WC run on BiPd [P21/c] finished: density of states within about 0.4 eV of the Fermi energy = 0.470 states/eV per atom